Computed values

[r2SCAN+SOC] tetragonal tantalum niobium carbide (Ta4NbC4) (I4/m): average DOS within approximately ±0.2 eV of the Fermi level = 0.325 states/eV per atom
[SCAN+rVV10] D022 NbAl3, Cd-on-Nb substitution (Cd_Nb), 20% Cd: average DOS within approximately ±0.4 eV of the Fermi level = 0.326 states/eV per atom
[HSE06 hybrid DFT] Sc3Sb2Te, thin (010)-oriented layer, about 12 Å thick ({110} on the underlying cubic axes), with Nb for the outermost Sb: work function Φ = 3.60 eV
[r2SCAN meta-GGA] trigonal KAsSeO6 (P312), neutral vacancy on the O sublattice (V_O), 27-atom cell: mean outward displacement of first-shell atoms from the defect site = 0.158 Å, largest atomic shift in the host crystal = 0.538 Å